Simulation summary

| Formula | System | Method | Remark | Electronic contribution to the vertical polarizability per unit area over ε_0 (field derivative of the potential step) [angstrom] |
|---|---|---|---|---|
| α-In2Se3-type monolayer of Al2Se3 in its polar form | polar form with fourfold metal below and sixfold above, applied vertical field D/ε0, positive upward, atoms fixed | HSE06 on r2SCAN+rVV10 geometries | not checked against measurements | 7.80 |